[DFT-r2SCAN] tetragonal FeCo3Ni3 in I4mm, no. 107: unit-cell parameter a = 2.469 Å, c-axis lattice parameter = 24.80 Å, density ρ = 8.977 g cm⁻³, ⟨d_NN⟩ = 2.460 Å, average distance from Fe to its 12 nearest neighbors = 2.510 Å
[DFT-r2SCAN] stannite-type Cu2ZnGeS4, Zn-site vanadium, 1 out of 4: unit-cell parameter a = 5.303 Å, c-axis lattice parameter = 10.60 Å, mean dopant–neighbour distance over the 4 closest atoms = 2.306 Å, change in average atomic volume = 0.659 %
[DFT-r2SCAN] HfZr4CN4 in I4mm: unit-cell parameter a = 3.252 Å, c-axis lattice parameter = 23.01 Å
[DFT-r2SCAN] tetragonal Cr2B in I4/mcm, no. 140, B-site Br, 1 out of 8: unit-cell parameter a = 5.192 Å, c-axis lattice parameter = 4.318 Å, mean dopant–neighbour distance over the 10 closest atoms = 2.345 Å, change in average atomic volume = 5.079 %